Crystal, Symmetry, Case, lab value, Functional, Remark, Result
CuNi3, Pm-3m, "(111) surface, 10.1 Å film", -, PBEsol, -, surface energy per unit area 2.16 J/m^2
NbV, -, "(010) film, about 14 Å thick ({110} on the underlying cubic axes), with W for the outermost V", -, PBE, -, work function 4.66 eV
trigonal NbZr₃Hf₂N₆, "P3m1, #156", "Ta atom occupying a Nb lattice site (Ta(Nb)), substitution level 1/4", -, r²SCAN, doubtful: it includes the strain energy of another functional's geometry, substitution energy 0.05 eV
monoclinic W₂S₃Se, "Cm, #8", "isolated sheet, 2L", -, r²SCAN+rVV10, doubtful, conduction band minimum below the vacuum level 4.48 eV
rhombohedral PbSnGe₂, "R3m, #160", "(112̄0) face, 8.9 Å slab", -, PET-OMAD-S (machine-learned potential), -, surface energy per unit area 0.67 J/m^2
theta-Al2O3, C2/m, -, band gap 7.4 eV (θ), r²SCAN, -, theoretical largest energy gap near the Fermi level 5.529 eV; theoretical electronic gap between occupied and empty levels 5.529 eV
triclinic ScYO₃, "P1̄, #2", "neutral vacant Y site (Va(Y)), 30-atom cell, chemical potentials of the pure elements", -, PET-OMat-S+D3(BJ) (machine-learned potential), -, defect formation energy 12.22 eV
trigonal Al₂AsSb, "P3m1, #156", "neutral vacant As site (Va(As)) (site 2 of 3), 48-atom cell, chemical potentials of the pure elements", -, PBEsol, doubtful, defect formation energy 3.24 eV
orthorhombic Pd₂GeSi, "Pmn2₁, #31", "(100) face, 6.9 Å slab", -, PBE, doubtful: it includes the strain energy of another functional's geometry, surface energy per unit area 1.23 J/m^2
rhombohedral Ga₃TiO₆, "R3, #146", -, -, RPBE, -, net magnetic moment μ 0.10 μB per atom
wurtzite LiCl, -, "(101̄0) face, 3.4 Å slab", -, PBE, -, mean nearest-neighbor separation 2.284 Å; film thickness t from the outermost nuclear positions 1.417 Å; minimum interatomic distance 2.284 Å
monoclinic MoW₂SiGe₅, "C2, #5", -, -, PBEsol, -, lattice parameter along the a axis 4.744 Å; lattice constant b 8.249 Å; cell parameter along the c axis 6.728 Å; calculated density 10.79 g cm⁻³; mean nearest-neighbor separation 2.607 Å; β (conventional cell) 90.22 degrees